crystal	symmetry	method	result
orthorhombic Cu5 Ga1	Cmmm	r²SCAN	computed VBM–CBM gap 0.00 eV
Cu2Sc3AlO8	R-3m	PBEsol	D(E) averaged from about 0.4 eV below to about 0.4 eV above EF 0.571 states/eV per atom; spin polarization near the Fermi level -64.76 %; largest local spin magnetic moment μ_spin 0.601 μ_B
monoclinic Se6 Sn1 Ti1 Zr1	Cm	r2SCAN+rVV10	average volume per atom 25.1 A^3/atom
hexagonal Ag1 Ni1 Sr2	P63/mmc	HSE06	D(E) averaged from about 0.2 eV below to about 0.2 eV above EF 0.638 states/eV per atom